{"compound": "InGaZnO4", "space_group": "P2/m", "system": "interstitial F, Ga and Zn ordered in rows, charge -1, Cs symmetry, local vibrational mode: the highest of 3, mostly of atoms other than the defect's F", "method": "HSE06 at r²SCAN's lattice", "remark": "its lab check passed, but had no case like this", "harmonic vibrational frequency [cm⁻¹]": 755}
{"compound": "a-HfO₂ terminated by OH at an areal density of 6.7 nm⁻²", "system": "band of the O-H stretch of hydrogen-bonded OH bonded to two Hf (the lower in wavenumber of 2 such; one mode per cell), 1.2 nm² surface cell", "method": "PBEsol", "remark": "such values missed their lab check in r2SCAN+rVV10; one small patch, and a learned potential made the glass", "harmonic frequency [cm⁻¹]": 2319}
{"compound": "gaseous TaCl2", "system": "name: tantalum dichloride", "method": "ωB97X-D3(BJ)", "remark": "a ground state's spin is unsure", "ω_1 (harmonic, 4 modes in ascending order) [cm⁻¹]": 23, "ω_2 (harmonic, 4 modes in ascending order) [cm⁻¹]": 25, "ω_3 (harmonic, 4 modes in ascending order) [cm⁻¹]": 382, "ω_4 (harmonic, 4 modes in ascending order) [cm⁻¹]": 398}
{"compound": "diamond cubic silicon", "space_group": "Fd3̄m", "system": "B–In complex (B(Si)–In(Si)), charge 0, C3v symmetry, local vibrational mode: the only one, 2-fold degenerate", "method": "RPBE at r²SCAN's lattice", "remark": "the structure may be metastable in r2SCAN; the ground state's spin is unsure", "harmonic frequency calculated in the 64-atom host supercell with one k-point [cm⁻¹]": 672}
{"compound": "gaseous BiI2", "system": "name: bismuth diiodide", "method": "ωB97X-D3(BJ)", "ω_1 (harmonic, 3 modes in ascending order) [cm⁻¹]": 58, "ω_2 (harmonic, 3 modes in ascending order) [cm⁻¹]": 195, "ω_3 (harmonic, 3 modes in ascending order) [cm⁻¹]": 200}
{"compound": "a-Al₂O₃ terminated by OH at an areal density of 7.2 nm⁻²", "system": "band of the bend of OH bonded to three Al (the higher in wavenumber of 2 such; one mode per cell), 1.1 nm² surface cell", "method": "PBEsol", "remark": "such values missed their lab check in r2SCAN+rVV10; one small patch, and a learned potential made the glass", "harmonic frequency [cm⁻¹]": 1389}
{"compound": "4H-silicon carbide", "system": "B at an interstitial site, 4H polytype, charge +1, C3v symmetry, local vibrational mode: the 2nd highest of 2, mostly of atoms other than the defect's B, in a phonon gap", "method": "PBEsol at r²SCAN's lattice", "remark": "its lab check passed, but had no case like this", "harmonic vibrational frequency [cm⁻¹]": 649}
{"compound": "amorphous SiO2 with 4.1 OH per nm²", "system": "band of the bend of CH bonded to two C and Hf (the 6th highest in wavenumber of 6 such; 3 modes per cell) at the reacting site after the step O-H* + O-Hf(C5H5)(NMe2)2* → (O)2Hf(C5H5)(NMe2)* + HNMe2 (earlier: HfCp(NMe2)3 binds at O-H and loses NMe2 as HNMe2), 1.5 nm² cell", "method": "r²SCAN+rVV10", "remark": "such values missed their lab check in r2SCAN+rVV10; one small patch, and a learned potential made the glass; the product may have lower forms", "intensity-weighted band centre (harmonic) [cm⁻¹]": 830, "ω_harm (D in place of H) [cm⁻¹]": 641}
{"compound": "clean Mo(110) surface", "system": "band of the antisymmetric C-H stretch of CH3 bonded to C (2 modes per cell) at the reacting site after the step EtSH → SEt* + H* (EtSH dissociates at a bond to H), 1.1 nm² surface cell", "method": "r²SCAN+rVV10", "remark": "such values missed their lab check in r2SCAN+rVV10; the product may have lower forms", "intensity-weighted band centre (harmonic) [cm⁻¹]": 3093, "anharmonic wavenumber ν̃_anh (Morse approximation) [cm⁻¹]": 2964, "ω_harm (D in place of H) [cm⁻¹]": 2290}
{"compound": "zinc-blende GaP", "space_group": "F-43m", "system": "interstitial P, charge +1, Cs symmetry, local vibrational mode: the 3rd highest of 6 found about its light atoms", "method": "PBEsol at r²SCAN's lattice", "remark": "further local modes may be missing", "harmonic frequency calculated in the 64-atom host supercell with one k-point [cm⁻¹]": 417}
{"compound": "β-phase Si₃N₄ (0001) surface with areal densities of 6.0 NH₂/nm² and 6.0 NH/nm²", "system": "band of the bend of CH bonded to two C and Hf (the 5th highest in wavenumber of 5 such; 5 modes per cell) at the reacting site after the step N-H* + Hf(MeCp)2Me(OMe) → N-Hf(MeCp)2(OMe)* + CH4, 1.5 nm² surface cell", "method": "PBEsol", "remark": "such values missed their lab check in r2SCAN+rVV10; the product may have lower forms", "intensity-weighted band centre (harmonic) [cm⁻¹]": 788}
{"compound": "hydrogen-terminated Si₀.₅Ge₀.₅(100) (2×1 reconstruction, one hydrogen atom at each end of every dimer)", "system": "band of the bend of GeH bonded to Ge and two Si (2 modes per cell) at the reacting site after the step Si-H* + Hf(NMe2)4 → Si-Hf(NMe2)3* + HNMe2, 1.2 nm² surface cell", "method": "r²SCAN+rVV10", "remark": "one random arrangement of the alloy; the product may have lower forms", "intensity-weighted band centre (harmonic) [cm⁻¹]": 560, "ω_harm (D in place of H) [cm⁻¹]": 402}
{"compound": "gaseous RhCl(OH)", "system": "name: chloro(hydroxo)rhodium", "method": "ωB97X-D3(BJ)", "ω_1 (harmonic, 6 modes in ascending order) [cm⁻¹]": 100, "ω_2 (harmonic, 6 modes in ascending order) [cm⁻¹]": 132, "ω_3 (harmonic, 6 modes in ascending order) [cm⁻¹]": 392, "ω_4 (harmonic, 6 modes in ascending order) [cm⁻¹]": 508, "ω_5 (harmonic, 6 modes in ascending order) [cm⁻¹]": 680, "ω_6 (harmonic, 6 modes in ascending order) [cm⁻¹]": 3904}
{"compound": "a-Ta₂O₅ terminated by OH at an areal density of 4.7 nm⁻²", "system": "band of the bend of OH bonded to two Ta (the higher in wavenumber of 2 such; one mode per cell), 1.3 nm² surface cell", "method": "rev-vdW-DF2", "remark": "such values missed their lab check in r2SCAN+rVV10; one small patch, and a learned potential made the glass", "harmonic frequency [cm⁻¹]": 938}
{"compound": "clean Ru(0001) surface", "system": "band of the symmetric C-H stretch of CH3 bonded to Si (one mode per cell) at the reacting site before the step Cl* + SiMe3* → SiMe3Cl (earlier: SiMe3Cl dissociates at its bond to Cl), 1.0 nm² surface cell", "method": "rev-vdW-DF2", "remark": "such values missed their lab check in r2SCAN+rVV10", "harmonic frequency [cm⁻¹]": 2912}
{"compound": "clean AlAs(110)", "system": "band of the symmetric C-H stretch of CH3 bonded to C (3 modes per cell) at the reacting site after the step AsH2C(CH3)3(g) → AsHC(CH3)3* + H* (at two bonded surface atoms (bare Al and bare As)), 1.4 nm² surface cell", "method": "r²SCAN+rVV10", "remark": "the product may have lower forms", "intensity-weighted band centre (harmonic) [cm⁻¹]": 2982, "anharmonic wavenumber ν̃_anh (Morse approximation) [cm⁻¹]": 2850, "ω_harm (D in place of H) [cm⁻¹]": 2144}
{"compound": "monoclinic zirconium dioxide", "space_group": "P2₁/c", "system": "Nb–H complex (Nb(Zr)–Hᵢ), charge 0, C1 symmetry, local vibrational mode: the highest of 3, mainly a stretch of Nb-H", "method": "r²SCAN", "harmonic vibrational frequency [cm⁻¹]": 1903, "wavenumber ν̃ in the harmonic approximation for ²H on the defect's H site [cm⁻¹]": 1356}
{"compound": "wurtzite GaN", "space_group": "P63mc", "system": "S on N's site next to interstitial N, charge 0, Cs symmetry, local vibrational mode: the highest of 4, shared by the defect's N and S", "method": "RPBE at r²SCAN's lattice", "harmonic vibrational frequency [cm⁻¹]": 917}
{"compound": "tetragonal hafnium silicate", "space_group": "I4₁/amd", "system": "P–H complex (P(Si)–Hᵢ), charge -2, C1 symmetry, local vibrational mode: the 2nd highest of 2, a bend or wag of H across its bonds to Si and Si", "method": "PBEsol at r²SCAN's lattice", "remark": "the structure may be metastable in r2SCAN", "harmonic vibrational frequency [cm⁻¹]": 1298}
{"compound": "AlN(0001) with Al on-top site coverages θ(OH) = 0.75 and θ(H₂O) = 0.25", "system": "band of the rock of OH2 bonded to Al (3 modes per cell), 1.0 nm² surface cell", "method": "r²SCAN+rVV10", "remark": "the slab has an unscreened polarization field; noisy force constants", "intensity-weighted band centre (harmonic) [cm⁻¹]": 1143, "ω_harm (D in place of H) [cm⁻¹]": 835}
{"compound": "Ge(100)-(2×1), with one OH and one H on each dimer, and every OH on the same side of the row", "system": "gain peak (mostly the antisymmetric C-H stretch of CH3 bonded to N; the 2nd highest in wavenumber of 3 such) in the infrared difference spectrum (after less before, reacting groups only, field normal to the surface, 20 cm-1 line width) of the step O-H* + Hf(NMe2)4 → O-Hf(NMe2)3* + HNMe2, 1.3 nm² cell", "method": "r²SCAN+rVV10", "remark": "the product may have lower forms", "harmonic frequency [cm⁻¹]": 3015}
{"compound": "gaseous FeI3", "system": "name: iron triiodide", "method": "ωB97X-D3(BJ)", "ω_1 (harmonic, 6 modes in ascending order) [cm⁻¹]": 50, "ω_2 (harmonic, 6 modes in ascending order) [cm⁻¹]": 51, "ω_3 (harmonic, 6 modes in ascending order) [cm⁻¹]": 56, "ω_4 (harmonic, 6 modes in ascending order) [cm⁻¹]": 168, "ω_5 (harmonic, 6 modes in ascending order) [cm⁻¹]": 330, "ω_6 (harmonic, 6 modes in ascending order) [cm⁻¹]": 330}
{"compound": "gaseous GeH2I⁻", "system": "singlet, anion of: iodogermyl radical", "method": "ωB97X-D3(BJ)", "ω_1 (harmonic, 6 modes in ascending order) [cm⁻¹]": 184, "ω_2 (harmonic, 6 modes in ascending order) [cm⁻¹]": 594, "ω_3 (harmonic, 6 modes in ascending order) [cm⁻¹]": 624, "ω_4 (harmonic, 6 modes in ascending order) [cm⁻¹]": 915, "ω_5 (harmonic, 6 modes in ascending order) [cm⁻¹]": 1847, "ω_6 (harmonic, 6 modes in ascending order) [cm⁻¹]": 1850}
{"compound": "anatase titanium dioxide", "system": "Al–H complex (Al(Ti)–Hᵢ), charge 0, C1 symmetry, local vibrational mode: the highest of 2, mainly a stretch of O-H", "method": "r²SCAN", "harmonic vibrational frequency [cm⁻¹]": 3578, "wavenumber ν̃ in the harmonic approximation for ²H on the defect's H site [cm⁻¹]": 2601, "harmonic vibrational frequency with ¹⁸O substituted for ¹⁶O at an O site 0.98 Å from the defect H atom [cm⁻¹]": 3567}
{"compound": "gaseous YF3⁺", "system": "doublet, cation of: yttrium trifluoride", "method": "ωB97X-D3(BJ)", "ω_1 (harmonic, 6 modes in ascending order) [cm⁻¹]": 90, "ω_2 (harmonic, 6 modes in ascending order) [cm⁻¹]": 104, "ω_3 (harmonic, 6 modes in ascending order) [cm⁻¹]": 301, "ω_4 (harmonic, 6 modes in ascending order) [cm⁻¹]": 362, "ω_5 (harmonic, 6 modes in ascending order) [cm⁻¹]": 549, "ω_6 (harmonic, 6 modes in ascending order) [cm⁻¹]": 685}
{"compound": "zincite (zinc oxide)", "system": "S–H complex (S(O)–Hᵢ), charge +1, Cs symmetry, local vibrational mode: the highest of 4 found about its light atoms, mainly a stretch of O-H", "method": "RPBE at r²SCAN's lattice", "remark": "further local modes may be missing", "harmonic vibrational frequency [cm⁻¹]": 3336}
{"compound": "gaseous InH2Br⁺", "system": "doublet, cation of: bromodihydridoindium", "method": "ωB97X-D3(BJ)", "ω_1 (harmonic, 6 modes in ascending order) [cm⁻¹]": 130, "ω_2 (harmonic, 6 modes in ascending order) [cm⁻¹]": 256, "ω_3 (harmonic, 6 modes in ascending order) [cm⁻¹]": 612, "ω_4 (harmonic, 6 modes in ascending order) [cm⁻¹]": 626, "ω_5 (harmonic, 6 modes in ascending order) [cm⁻¹]": 2009, "ω_6 (harmonic, 6 modes in ascending order) [cm⁻¹]": 2059}
{"compound": "gaseous CrO2F", "system": "name: fluorodioxochromium", "method": "ωB97X-D3(BJ)", "ω_1 (harmonic, 6 modes in ascending order) [cm⁻¹]": 66, "ω_2 (harmonic, 6 modes in ascending order) [cm⁻¹]": 244, "ω_3 (harmonic, 6 modes in ascending order) [cm⁻¹]": 377, "ω_4 (harmonic, 6 modes in ascending order) [cm⁻¹]": 744, "ω_5 (harmonic, 6 modes in ascending order) [cm⁻¹]": 1092, "ω_6 (harmonic, 6 modes in ascending order) [cm⁻¹]": 1108}
{"compound": "clean Si0.75Ge0.25(001)-2×1", "system": "band of the symmetric Ge-H stretch of GeH3 bonded to Si (one mode per cell) at the reacting site after the step GeH4(g) → GeH3* + H* (at the two atoms of one dimer (bare Si and bare Si)), 2.4 nm² cell", "method": "r²SCAN+rVV10", "remark": "the product may have lower forms", "harmonic frequency [cm⁻¹]": 2107, "anharmonic wavenumber ν̃_anh (Morse approximation) [cm⁻¹]": 2028, "ω_harm (D in place of H) [cm⁻¹]": 1495}